LAK on r2SCAN geometries gives an O atom (bonded to 1 In, 1 Ga and 1 Zn; 2.41 Å from the defect) at an O vacancy with one H 3.7 Å away (charge -1; as H on metal; the missing O was bonded to 1 In and 2 Zn; the metals nearest to the vacant site are In at 1.7 Å, Zn at 1.8 Å, Zn at 1.9 Å, Zn at 2.5 Å and Zn at 3.2 Å) in low-density amorphous InGaZnO$_{4}$ (5.24 g/cm³) (remark: such values missed their lab check; a learned potential made the glass; metals trap two of the electrons, and in HSE06 such forms are almost never as stable as charge +1) a ¹⁷O quadrupolar coupling constant C_Q of 4.66 MHz.